## Ge(100)-(2×1), with one H on each dimer atom, band of the skeletal bend at N bonded to two C and Hf (mixed with the skeletal bend at Hf bonded to Ge and three N; the higher in wavenumber of 2 such; one mode per cell) at the reacting site after the step Ge-H* + Hf(NEtMe)4 → Ge-Hf(NEtMe)3* + HNEtMe, 1.3 nm² cell
PBEsol results
remark: not checked against measurements; the product may have lower forms
infrared band strength per cell for out-of-plane polarisation: 0.8 km/mol

## otherwise clean Si(001)-2×1, band of the scissor of SiH2 bonded to Ge and Si (one mode per cell) at the reacting site before the step SiH2* → SiH* + H* (bridging neighbouring atoms of two dimers in one row (Si and Ge)), 2.4 nm² cell
r2SCAN+rVV10 results
remark: not checked against measurements
infrared band strength per cell for out-of-plane polarisation: 47 km/mol

## β-Si3N4(0001) with 6.0 NH2 and 6.0 NH per nm², band of the antisymmetric N-C stretch of CH3 bonded to N (one mode per cell) at the reacting site after the step N-H* + SiMe3(NMe2) → N-SiMe2(NMe2)* + CH4, 1.5 nm² cell
PBEsol results
remark: not checked against measurements; the product may have lower forms; rough, from few k-points
IR intensity per cell summed over both in-plane directions: 43 km/mol

## α-cristobalite SiO2(101) with 4.9 single silanols per nm², band of the bend of OH bonded to Si (mixed with the Si-O stretch of OH bonded to Si; motion of the slab's own bonds; one mode per cell) at the reacting site after the step O-Hf(C5H5)(NMe2)2* → O-HfH(C5H5)(NMe2)* + MeN=CH2 (earlier: HfCp(NMe2)3 binds at O-H and loses NMe2 as HNMe2), 1.6 nm² cell
PBEsol results
remark: not checked against measurements; the product may have lower forms; rough, from few k-points
IR intensity per cell summed over both in-plane directions: 58 km/mol